DFT-r2SCAN run on Σ5(310) GB in W with interstitial F at site 1 finished: volume expansion per unit boundary area = 0.698 Å, specific resistance AR = 1.675 fΩ m²
DFT-r2SCAN run on wide model 4 of the a-Ti0.50Si0.50/Si interface with B_Si in plane 1 (site 1, 4 Si in the first shell) finished: volume change on adding the dopant = -7.94 Å³, energy retained once the dopant has been removed = 0.034 eV, absolute residual ΔV after dopant removal = 0.67 Å³
CCSD(T) (PySCF, basis: cc-pV(T+d)Z) run on reaction in which GeH2 inserts into the bond between H3Si and GeH3 finished: energy barrier of the insertion reaction = 18.36 kJ mol⁻¹
r2SCAN (VASP, free layers: 2, k points: 12, layers: 4) run on O/Co/Ni/Co(0001) at +1% strain finished: O adsorption energy at 1/4 ML coverage = -3.00 eV
HSE06 + spin-orbit coupling run on substitutional P on Ge site 3 (2 Ti and 3 Ge neighbors) in layer 1 of the a-Ti0.50Ge0.50/Ge interface (sample 1) finished: segregation energy ΔE_seg vs. bulk = -0.99 eV, electron Schottky barrier shift Δφ_Bn = -0.168 eV
LDA (VASP, on a learned potential's structure, mesh ang: 32) run on Ir Σ5(210) GB (×2 cell) + P_i (site 1) + B_i (site 2) finished: per-defect segregation energy = -1.79 eV
HSE06 (VASP, free layers: 2, k points: 12, layers: 4) run on O adlayer on a monolayer Sc film on the Hf(0001) substrate (remark: may be unconverged) finished: work function change at 1/4 ML = -0.47 eV
r2SCAN (our DFT code, four layers) run on O/Ag/Au/Ag(111) at +2.5% strain finished: O adsorption energy at 1/4 ML coverage = -0.70 eV
DFT-r2SCAN run on P-for-Si substitution in layer 3 of a-Ti0.50(Si,Ge)0.50/Si0.5Ge0.5 interface sample 7 (site 1, NN: 3 Ge + 1 Si) finished: volume change on adding the dopant = -0.101 Å³, energy retained once the dopant has been removed = 0.00010 eV, absolute residual ΔV after dopant removal = 0.042 Å³
r2SCAN (our DFT code, on VASP's structure, k points: 4) run on interstitial P in the amorphous film of an a-Ti0.50Si0.50/Si contact (site 2, 3 Ti and 5 Si neighbors, sample 23) finished: segregation energy ΔE_seg vs. bulk = 0.74 eV, electron Schottky barrier shift Δφ_Bn = 0.046 eV
HSE06 (CP2K, on relaxed structures, arrangements: 3) run on Si hopping along Si⁰-Si³⁺-O at a Si(001)/SiO2 interface, model A (entry 1: Si-Si 2.39 Å, Si-O-Si 118°) finished: formation energy referenced to the atom in crystalline Si = 3.67 eV
DFT-r2SCAN run on Σ3 (112) twin boundary in molybdenum finished: interfacial energy of the grain boundary = 0.68 J m-2, volume expansion per unit boundary area = 0.0680 Å, specific resistance AR = 0.586 fΩ m²
a tunnelling model on HSE06 + spin-orbit coupling run on Al_Ge substitutional defect with 1 Ti, 1 Ge and 3 Si nearest neighbors at site 4 in plane 3 of Si0.5Ge0.5/a-Ti0.33(Si,Ge)0.67 interface sample 4 finished: log₁₀(ρ_c in Ω·cm²) = -9.17
HSE06 + spin-orbit coupling run on substitutional Ga on Ge site 3 of plane 2, with 2 Ge and 2 Si nearest neighbors, in sample 2 of an amorphous Ti0.33(Si,Ge)0.67 contact to Si0.5Ge0.5 finished: segregation energy ΔE_seg vs. bulk = -0.24 eV, electron Schottky barrier shift Δφ_Bn = 0.244 eV
DFT-r2SCAN run on Σ3(111) GB in Ir with Si segregated to the large-volume substitutional site in a 3-fold supercell finished: per-defect segregation energy = -0.0500 eV, volume expansion per unit boundary area = 0.654 Å
r2SCAN (CP2K, on a learned potential's structure, f shell: True, mesh ang: 28, transmission mesh ang: 130) run on Ru (10-11) grain boundary with substitutional O at the loose site finished: specific resistance AR = 1.049 fΩ m²